Simulation summary

r²SCAN+SOC run on C8H2Cl5N (space group P2_1/m, no. 11) finished: valence-band spin splitting Δv = 0.00 meV, valence-band spin-splitting coefficient α = 0.00 eV Å, conduction-electron spin splitting = 0.00 meV, spin-splitting strength α in the conduction band = 0.00 eV Å
r²SCAN+SOC run on Bi4V2O11 (space group P1) finished: valence-band spin splitting Δv = 15 meV, valence-band spin-splitting coefficient α = 0.17 eV Å, conduction-electron spin splitting = 440 meV
r²SCAN+SOC run on rock-salt InN finished: valence-band spin splitting Δv = 0.00 meV, valence-band spin-splitting coefficient α = 0.00 eV Å, conduction-electron spin splitting = 0.00 meV, spin-splitting strength α in the conduction band = 0.00 eV Å
r²SCAN+SOC run on K4Au6S5 (space group P-62c, no. 190) finished: valence-band spin splitting Δv = 0.00 meV, conduction-electron spin splitting = 0.00 meV
r²SCAN+SOC run on Ca4Bi2O9 (space group P2_1/c, no. 14) finished: valence-band spin splitting Δv = 0.00 meV, valence-band spin-splitting coefficient α = 0.00 eV Å, conduction-electron spin splitting = 0.00 meV, spin-splitting strength α in the conduction band = 0.00 eV Å
r²SCAN+SOC run on Li2TlNbS4 (space group I-42m) finished: valence-band spin splitting Δv = 0.00 meV, conduction-electron spin splitting = 8 meV, spin-splitting strength α in the conduction band = 0.14 eV Å
r²SCAN+SOC run on ZnP4 (space group P2_1/c, no. 14) finished: valence-band spin splitting Δv = 0.00 meV, valence-band spin-splitting coefficient α = 0.00 eV Å, conduction-electron spin splitting = 0.00 meV, spin-splitting strength α in the conduction band = 0.00 eV Å
r²SCAN+SOC run on C18H17BrOTi (space group P-1, no. 2) finished: valence-band spin splitting Δv = 0.00 meV, valence-band spin-splitting coefficient α = 0.00 eV Å, conduction-electron spin splitting = 0.00 meV, spin-splitting strength α in the conduction band = 0.00 eV Å
r²SCAN+SOC run on Cs2CeSe2Cl2 (space group I4/mmm, no. 139) finished: valence-band spin splitting Δv = 0.00 meV, valence-band spin-splitting coefficient α = 0.00 eV Å, conduction-electron spin splitting = 0.00 meV, spin-splitting strength α in the conduction band = 0.00 eV Å
r²SCAN+SOC run on Rb6NiSi2O8 (space group P-1, no. 2) finished: valence-band spin splitting Δv = 0.00 meV, valence-band spin-splitting coefficient α = 0.00 eV Å, conduction-electron spin splitting = 0.00 meV, spin-splitting strength α in the conduction band = 0.00 eV Å
r²SCAN+SOC run on C6H11Cd2Cl5N2O3 (space group P-1, no. 2) finished: valence-band spin splitting Δv = 0.00 meV, valence-band spin-splitting coefficient α = 0.00 eV Å, conduction-electron spin splitting = 0.00 meV, spin-splitting strength α in the conduction band = 0.00 eV Å
r²SCAN+SOC run on BiTeSe (space group C2/m, no. 12) finished: valence-band spin splitting Δv = 0.00 meV, valence-band spin-splitting coefficient α = 0.00 eV Å, conduction-electron spin splitting = 0.00 meV, spin-splitting strength α in the conduction band = 0.00 eV Å